Calculated properties

When GB diffusion of Mg in fcc Cu, Σ9 (221)[1-10] symmetric tilt boundary is calculated with GGA-PBEsol (remark: the same calculation in r2SCAN missed its lab check; may depend on the cell's width), the barrier to magnesium migration by an interstitial or interstitialcy mechanism along [1-10] is 0.59 eV and the barrier to magnesium migration by an interstitial or interstitialcy mechanism along [11-4] is 0.86 eV.